Computed values

PBE predicts that the (112̄0) surface plane of ZrSiC₂ (P3m1, No. 156) (6.6 Å thin film) (remark: doubtful: the cells may differ in a second way, such as a distortion that only some of them made, so their differences needn't come from the stated change) has a valence band maximum below the vacuum level of 3.7 eV.

r²SCAN predicts that the (001) surface plane of Li₄PH (I4₁/a, No. 88) (9.0 Å thin film) has a valence band maximum below the vacuum level of 3.5 eV.

PBEsol predicts that a sheet of Mo3SeS5 (remark: doubtful) has a valence band maximum below the vacuum level of 5.7 eV.

LAK gives the (110) surface plane of NbP (niobium phosphide) (I4₁md, No. 109) (8.2 Å thin film) a valence band maximum below the vacuum level of 4.0 eV.

optB88-vdW gives the (11-20) surface of Sn2STe (R-3m) (8.5 Å film) a valence band maximum below the vacuum level of 4.6 eV.

PBE+D3(BJ) predicts that a 2D form of GaS (gallium(II) sulfide) (P6̄m2, No. 187) (number of layers: 4) has a valence band maximum below the vacuum level of 5.7 eV. In the lab, GaS (P63/mmc) shows an ionisation energy of 6.5 eV.

HSE06 predicts that the (001) surface of orthorhombic CaCl2 (Pnnm) (4.1 Å film) has a valence band maximum below the vacuum level of 8.9 eV.

PBE predicts that a 2D form of WSeS (tungsten sulfoselenide) (C2/m, No. 12) (1L) has a valence band maximum below the vacuum level of 5.4 eV.